Computed values

cubic diamond (C), complex of a substitutional boron atom and a substitutional aluminum atom (BC–AlC), charge -1, spin 1/2, about C3v symmetry, nucleus: C with 4 C at 1.52 to 1.54 Å, 3.68 Å from the atom with the most spin, mean of 3 alike
functional: HSE06
principal ¹³C hyperfine value (smallest in size): 11.7 MHz
principal ¹³C hyperfine value (middle in size): 11.9 MHz
principal ¹³C hyperfine value (largest in size): 17.1 MHz
core-polarization part of the isotropic ¹³C hyperfine coupling: -1.34 MHz

4H-SiC in P63mc, Sc on Si's site next to Ti on Si's site, 4H polytype, charge 0, spin 1/2, on the quasi-cubic site of Si and the quasi-cubic site of Si, about C1 symmetry, nucleus: C with 4 Si at 1.87 to 1.90 Å, 2.8 Å from the atom with the most spin, the higher in isotropic coupling's size of 2 such
functional: HSE06
principal ¹³C hyperfine value (smallest in size): 7.73 MHz
principal ¹³C hyperfine value (middle in size): 7.87 MHz
principal ¹³C hyperfine value (largest in size): 31.7 MHz
core-polarization part of the isotropic ¹³C hyperfine coupling: -8.59 MHz